Computed values

1. T-phase silver metaniobate: DFT (PBE) calculated band gap Eg 0.87 eV; vs expt.: AgNbO3 (phase not stated): band gap = 2.86 eV
2. GaAl5N6 (space group R3, No. 146): DFT (PBEsol) (remark: without LO-TO splitting) highest phonon wavenumber at q = 0 (without LO–TO splitting) 717 1/cm
3. CdSO4 (space group F-43m), at 1.5 GPa: r2SCAN meta-GGA effective mass of electrons 0.56 m_0
4. magnesium monoxide, +3% biaxial strain in the (001) plane: GW (G0W0 from PBE) calculated band gap Eg 6.65 eV; vs expt.: unstrained MgO (rocksalt, Fm-3m): band gap = 7.5 eV (approximate value)
5. ordered Sn0.25Ge0.75O2 (space group P2, No. 3), -1% uniaxial strain along [001]: DFT (PBEsol) calculated band gap Eg 1.70 eV
6. Sr2ZrTiO6 (space group Amm2, No. 38), at 2 GPa: DFT (PBEsol) (remark: doubtful) effective mass of electrons 2.54 m_0
7. KCa4AsO3 (space group P-6m2, No. 187): DFT (PBEsol) (remark: doubtful: it includes the strain energy of another functional's geometry) formation energy -1.96 eV atom⁻¹
8. rock-salt TiN (space group Fm-3m), +3% shear strain between [001] and [110]: MEAM (force field) (remark: without LO-TO splitting) highest phonon wavenumber at q = 0 (without LO–TO splitting) 546 1/cm